{"compound": "InSn2", "space_group": "I4/mmm", "system": "(001) surface, 22.1 Å film", "method": "MACE-MPA-0 (machine-learned potential)", "γ_surf [J m⁻²]": 0.41}
{"compound": "Ti4VGe3 (titanium vanadium germanide)", "space_group": "I4/mcm, tetragonal", "system": "(1 0 1) slab, 8.8 Å film", "method": "GGA-PBEsol", "average DOS within approximately ±0.2 eV of the Fermi level [states/eV per atom]": 1.136}
{"compound": "(11-20)-oriented ordered Mg0.25Cd0.75Se0.75Te0.25 surface", "space_group": "P3m1, trigonal", "system": "8.7 Å film", "method": "HSE", "electron affinity χ [eV]": 3.74}
{"compound": "Y2Sc2Cu4O4Te3Se", "space_group": "I4mm, tetragonal", "method": "r²SCAN", "volumetric mass density [g/cm³]": 6.284, "average nearest-neighbour interatomic distance [angstrom]": 2.356, "lattice parameter a [angstrom]": 5.473, "cell length c [angstrom]": 18.49, "average distance between Se and its 4 nearest neighbours [angstrom]": 2.488, "average distance between Te and its 4 nearest neighbours [angstrom]": 2.653}
{"compound": "HfZr2N3 (hafnium zirconium nitride)", "space_group": "P-6m2, hexagonal", "system": "neutral zirconium-on-hafnium antisite defect (Zr_Hf), 48-atom cell", "method": "r²SCAN", "average outward relaxation of the first-neighbor shell around the defect [angstrom]": 0.021, "largest displacement magnitude among host-lattice atoms [angstrom]": 0.022}
{"compound": "Nb4GaC2P", "space_group": "P-6m2, hexagonal", "system": "neutral native niobium interstitial (Nb_i), 32-atom cell, from the pure elements", "method": "GGA-PBEsol", "energy of formation [eV]": 1.74}
{"compound": "TiS", "space_group": "P63/mmc", "system": "B substituting for S, 1 in 18", "method": "HISS", "average DOS within approximately ±0.4 eV of the Fermi level [states/eV per atom]": 0.316}
{"compound": "epsilon-TaN", "space_group": "P-62m, hexagonal", "method": "rev-vdW-DF2", "average DOS within approximately ±0.4 eV of the Fermi level [states/eV per atom]": 0.110}
{"compound": "(11-20)-oriented Zr3NbC2N2 surface", "space_group": "R-3m, rhombohedral", "system": "8.1 Å film", "method": "BEEF-vdW", "average DOS within approximately ±0.2 eV of the Fermi level [states/eV per atom]": 0.452}
{"compound": "BaTl2S2 (barium thallium sulfide)", "space_group": "R-3m, rhombohedral", "system": "cadmium replacing thallium (Cd_Tl), 1 in 14", "method": "r2SCAN+rVV10", "lattice parameter a [angstrom]": 4.394, "cell length c [angstrom]": 27.30, "average distance from the impurity site to the 3 nearest atoms [angstrom]": 2.699, "change in average atomic volume [%]": -1.509}
{"compound": "ScSi2TaO8", "space_group": "I-4, tetragonal", "system": "neutral native oxygen interstitial (O_i), 24-atom cell, from the pure elements", "method": "HSE", "remark": "doubtful: it includes the strain energy of another functional's geometry", "energy of formation [eV]": 3.02}
{"compound": "ScHfCuGa", "space_group": "F-43m", "system": "neutral Hf vacancy, 32-atom cell, from the pure elements", "method": "r2SCAN+D3(BJ)-ATM", "remark": "doubtful: it includes the strain energy of another functional's geometry", "energy of formation [eV]": 1.66}
{"compound": "Heusler ZrAu2In", "space_group": "Fm-3m, cubic", "system": "neutral oxygen interstitial (O_i), 32-atom cell", "method": "r2SCAN+D3(BJ)-ATM", "average DOS within approximately ±0.4 eV of the Fermi level [states/eV per atom]": 0.353}
{"compound": "ordered Al0.5Ga0.5Te0.25Se0.25S0.5", "space_group": "Cm, monoclinic", "method": "r2SCAN+D3(BJ)", "directionally averaged hole effective mass (harmonic mean) [m_e]": 0.522, "median optical transition energy E_med [eV]": 5.418, "ΔH_mix relative to Ga4TeSeS2 (Cm) and Al4TeSeS2 (Cm) [meV per atom]": -15.05}
{"compound": "(0 1 0)-oriented ordered In0.25Al0.75As0.25Sb0.75 surface", "space_group": "Cm, monoclinic", "system": "8.7 Å film", "method": "HSE", "calculated lowest direct bandgap [eV]": 1.783}
{"compound": "(11-20)-oriented ordered Sc0.2In0.6Ga0.2N surface", "space_group": "R3m, rhombohedral", "system": "6.9 Å film", "method": "rMS-RPBEl", "remark": "doubtful: it includes the strain energy of another functional's geometry", "γ_surf [J m⁻²]": 1.22}
{"compound": "Rb2KOCl", "space_group": "Cmcm, orthorhombic", "method": "HSE", "lattice parameter a [angstrom]": 4.173, "b-axis lattice constant [angstrom]": 14.36, "cell length c [angstrom]": 9.878, "volumetric mass density [g/cm³]": 2.934, "average nearest-neighbour interatomic distance [angstrom]": 2.807, "shortest interatomic distance d_min [angstrom]": 2.652}
{"compound": "LaPtAs", "space_group": "P63/mmc", "system": "Ag substituting for Pt, 1 in 8", "method": "GGA-PBEsol", "average DOS within approximately ±0.4 eV of the Fermi level [states/eV per atom]": 0.493}
{"compound": "ZrNb2Al intermetallic", "space_group": "P4/mmm, tetragonal", "system": "tin replacing aluminum (Sn_Al), 1 in 8", "method": "r²SCAN", "ΔE_sub [eV]": -0.11}
{"compound": "K2SBr5Cl", "space_group": "I4mm", "method": "HSE", "remark": "doubtful: the cell and its end members may not have kept one structure", "ΔH_mix relative to K2SCl6 (Fm-3m) and K2SBr6 (Fm-3m) [meV per atom]": 3.045}
{"compound": "GaSnBi", "system": "(110) film, about 12 Å thick, with In for the outermost Ga", "method": "HSE", "remark": "doubtful", "vacuum work function [eV]": 3.94}
{"compound": "YCuSi (yttrium copper silicide)", "space_group": "P-6m2, hexagonal", "method": "HSE", "average DOS within approximately ±0.4 eV of the Fermi level [states/eV per atom]": 0.439}
{"compound": "Ta6Mo intermetallic", "space_group": "R-3m, rhombohedral", "system": "zirconium replacing tantalum (Zr_Ta) (next to 3 Mo and 11 Ta), 1 in 24", "method": "r2SCAN+SOC", "remark": "doubtful: it includes the strain energy of another functional's geometry", "ΔE_sub [eV]": 0.53}
{"compound": "(10-10)-oriented Ag2V3S6Se surface", "space_group": "P-62m, hexagonal", "system": "9.4 Å film", "method": "r²SCAN", "remark": "doubtful", "magnetic moment [μ_B/atom]": 0.08}